Calculated properties

[ωB97M(2)//PBE0-D3(BJ)] the gas-phase reaction BMe2(NEtMe) → BMe2 + NEtMe (remark: not checked against measurements): reaction enthalpy for bond cleavage at 298 K = 522.0 kJ mol⁻¹
[r²SCAN] Al replacing Ti at the (131) twin boundary in C54-phase TiSi2, Ti replaced by the solute 0.4 Å from the plane of the boundary, one solute every 0.73 nm², axes a, b, c in order of increasing length (remark: not checked against measurements): energy change on moving the solute from a substitutional site in bulk TiSi2 to the segregation site = -0.15 eV
[rev-vdW-DF2 on r2SCAN+rVV10 geometries] borophosphosilicate glass with a 3:2:14 molar ratio of boron to phosphorus to silicon (model composition Si28B6P4O75), reaction B-O + H2 → B-H + H-O of one molecule with one B-O bond, lowest among the bonds of this kind examined (remark: barely checked against measurements; the glass is a bond-switching model; probably about 0.2 eV too low, to judge by coupled cluster on molecules; the attacked bond doesn't fully break): transition-state energy relative to the gas-phase molecule and pristine glass = 0.87 eV
[r²SCAN] amorphous In-Zn oxide (In:Zn = 1:5), O atom (bonded to 1 In and 3 Zn; 2.93 Å from the defect) at an O vacancy (charge +2; the missing O was bonded to 4 Zn; nearest metals Zn at 1.7 Å, Zn at 2.1 Å, Zn at 2.9 Å, Zn at 2.9 Å and Zn at 3.0 Å) (remark: not checked against measurements; a learned potential made the glass; without the cell's charged background, about 0.2 eV higher per unit of positive charge; with the core hole its sign may differ): initial-state chemical shift of the O 1s binding energy from its mean in the defect-free film = -0.09 eV, initial-state O 1s core-level shift (CLS) from the same atom's binding energy in the pristine structure = 0.10 eV
[optB88-vdW//rev-vdW-DF2] reaction RuF4* → RuF3* + F* on Al-terminated RuAl(100) precovered with 11.2 F per nm², A = 1.07 nm² (remark: this method puts whole depositions too far uphill; the surface itself rearranges; the layer rearranges into a higher form than its reference, and a lower one may exist): reaction energy for separately adsorbed reactants and products = 0.44 eV
[r2SCAN+rVV10] wurtzite AlN doped with 4.17% Lu on the cation sites, cell and ions relaxed to zero stress, single Al46Lu2N48 SQS cell: Bader charge of Al (average) = 2.50 e, Bader charge of Lu (average) = 1.93 e, Bader charge of N (average) = -2.47 e
[HSE06 on r2SCAN+rVV10 geometries] N-doped tetragonal (P42/nmc) ZrO2 with N on 3.12% of anion sites and charge-compensating O vacancies on 1.56% of O sites, relaxed lattice, Zr32O61N2 simulation cell (remark: not checked against measurements): highest occupied state relative to that of the ferroelectric Pca2_1 phase (anion alignment) = 0.22 eV, CBM relative to the polar Pca21 phase's CBM, anion-aligned = 0.54 eV
[r²SCAN] ZnInGaO4 (R3m), Li on In's site, ordered model, charge -2: Li displacement from the ideal lattice site = 0.00 Å
[GGA-PBEsol] 4-formula-unit SrTiO3 perovskite supercell with 1 La substituted for Sr and 1 Al for Ti, minimum-energy configuration among those tried, (001) film, biaxial strain ε_∥ = -2%, SG P2, a_pc ≤ b_pc (remark: not checked against measurements; for one orientation of the dopants): unit-cell edge length a = 3.783 Å, b-axis length = 3.783 Å, unit cell parameter c = 3.939 Å, volume per formula unit = 56.35 Å³, average inter-octahedral bond angle at the shared anions = 169.9 deg
[r2SCAN+rVV10] cubic InP (F-43m), point defect Mn(In): r_min(Mn–P), charge state q = 0 = 2.43 Å, displacement of Mn from the lattice site in charge state 0 = 0.04 Å, r_min(Mn–P), charge state q = -1 = 2.43 Å, displacement of Mn from the lattice site in charge state -1 = 0.06 Å
[r2SCAN + Boltzmann transport] YPd2Si2 (I4/mmm) (remark: this method missed its lab check): a-axis phonon-limited resistivity at 295 K = 20.8 μΩ-cm, c-axis phonon-limited resistivity at 295 K = 8.59 μΩ-cm, direction-averaged phonon-limited resistivity at 295 K = 14.1 μΩ-cm
[rev-vdW-DF2] Si2Cl6 on Si-terminated CoSi2(111) with 2.7 Co atoms per nm² preadsorbed, A = 1.12 nm² (remark: this method missed its lab check on clean surfaces; it binds differently on the clean surface): weakening of adsorption relative to the clean surface (positive if weaker) = -0.60 eV